Calculated properties

formula & space group & functional & VRH shear modulus G [GPa] & Young's modulus (Voigt–Reuss–Hill average) [GPa] & single-crystal elastic constant C11 [GPa] & single-crystal elastic constant C12 [GPa] & single-crystal elastic constant C13 [GPa] & single-crystal elastic constant C33 [GPa] \\
\hline
WMo$_2$Ni & P4/mmm & MACE-MPA-0 (machine-learned potential) & 63.67 & 177.3 & 322.1 & 243.8 & 253.7 & 334.2 \\